With rev-vdW-DF2, we obtain for Mo((CH3)3CN)2Cl2 adsorbed on Mo(110) precovered with 14.3 Zn per nm² (slab area 1.75 × 10⁻¹⁴ cm² per cell) (remark: an adsorbed state may be short-lived) a longest Mo-Cl bond length within the adsorbate of 2.79 Å.